r2SCAN+rVV10 predicts that a short-circuited Ir(111)/Hf0.5Zr0.5O2(111)/Ir(111) capacitor with the film in the ferroelectric Pca2_1 phase (6 cation planes thick, ordered alloy, fcc Ir strained to fit the film, abrupt single-domain model, polarization counted from cubic fluorite, polarized from bottom to top, with one O vacancy just above cation plane 1 from the bottom (by its place in the cubic fluorite), on a site that is threefold in the bulk, one per 45 Å², neutral cell) (remark: not checked against measurements; includes a local reversal of the film's polarization) has a defect formation energy of the vacancy (chemical potential from O2 at 0 K, no correction applied) of 4.56 eV.